Computed values

Formula & Symmetry & Case & Method & Remark & Result \\
\hline
CoAl & Pm3̄m & isolated [100] wire in vacuum, 1.74 nm in diameter,, 60 atoms per unit cell, composition Al₃₀Co₃₀, T = 300 K, transport along the wire axis & RPBE on rescaled PBEsol geometries & not checked against measurements; the k-mesh may miscount a channel; another spin state competes & Sharvin conductance 16.8 G₀; Sharvin conductance per unit area 0.526 ×10¹⁵ S/m²; ballistic conductance per unit area relative to bulk 1.13; conductivity relative to bulk at the same constant relaxation time 0.756; proportion of the ballistic conductance G_bal in the spin channel with the higher transmission 50 % \\
Ti₂AlN & P6₃/mmc & hydrogen interstitial, additional low-energy H_i geometry, neighbours Al ×3 and Ti ×2, nearest pristine-lattice Al site at 1.72 Å & DFT-r2SCAN & rough, from a coarse k-mesh & defect relaxation volume 0.2 Å^3 \\
solid Ti(C15H28N3)(NMe2)3 (C15H28N3 has SMILES CN(C)C(=NC1CCCCC1)[N-]C1CCCCC1) & - & molecular crystal in the P21/c structure, primitive cell of 4 formula units & r2SCAN-D4//rev-vdW-DF2 & the same calculation in rev-vdW-DF2 missed its lab check on differences between like compounds; melting and decomposition are ignored; this method overstates metal-organics' vapor pressures, on average over tenfold & vapour pressure at 25 °C expressed as log₁₀(p/Pa) -2.2; vapour pressure at 100 °C expressed as log₁₀(p/Pa) 2.1; vapour pressure at 150 °C expressed as log₁₀(p/Pa) 4.0; vapour pressure at 200 °C expressed as log₁₀(p/Pa) 5.6; temperature for a sublimation pressure of 1 Torr 375 K \\
InGaZnO₄ & P2/m & complex formed by a vacancy on the oxygen sublattice and silicon incorporated on the gallium sublattice, no cation disorder, lowest-energy defect geometry at each charge & DD-r2SCAN & not checked against measurements & minimum eigenvalue of the elastic dipole tensor P(q = +1), electron chemical potential at the VBM (positive for a defect that expands the host) -17.1 eV; P2 (principal elastic dipole components ordered P1 ≤ P2 ≤ P3, positive = expansive), q = +1, EF = E_VBM -13.9 eV; P_max(q = +1, EF = E_VBM), largest eigenvalue of the elastic dipole tensor (positive = expansion) -2.1 eV \\
low-cristobalite SiO₂ (101) facet terminated by single silanols at 4.9/nm² & - & C atom (in a molecule with no bond to the surface; bonded to 3 H and C; one of 2 alike) of intact adsorbed acetylacetone (enol), 0.61 nm⁻² coverage & r2SCAN on r2SCAN+rVV10 geometries & - & Bader charge on C in the ground state -0.06 e; Bader charge on C in the core-hole state, including the charge of the hole -1.14 e; change in adsorbate Bader electron population from the ground state to the core-hole state (overestimates electron transfer) 0.06; difference between the highest and lowest initial-state C 1s shifts of like atoms 0.15 eV \\
Ti(NMe2)4 adsorbed on Ir(111), with a quarter layer of O in fcc hollows (2×2) & - & coverage 0.98 per nm², intact & r2SCAN+rVV10 & partly dissociated, with a bond stretched by over 18% & q_ads (Bader, net) 0.52 e; change in work function on adsorption (ΔΦ) -1.84 eV \\
amorphous multicomponent oxide with In, Ga and Zn cations in a mole ratio of 1:3:6 & - & O atom (bonded to 4 Zn; 3.35 Å from the defect) at an O vacancy (charge 0; the missing O was bonded to 1 Ga and 2 Zn; nearest metals Ga at 1.5 Å, Zn at 1.6 Å, Zn at 2.6 Å, Ga at 2.9 Å and Zn at 3.7 Å) & DFT-r2SCAN & such values missed their lab check; a learned potential made the glass; includes a lasting rearrangement of the glass & ¹⁷O C_Q -2.86 MHz; quadrupolar asymmetry 0.41 \\
WN & Pm3̄m & V_N–F complex, F adjacent to 4 W and 8 N, including the cost of creating the vacancy, HF as F source with H₂ as by-product, elemental reservoir for the removed N & RPBE on rescaled r2SCAN geometries & not checked against measurements & heat of solution without zero-point correction 1.47 eV; solution energy with zero-point vibrational energy (ZPVE) evaluated at the r2SCAN level 1.42 eV \\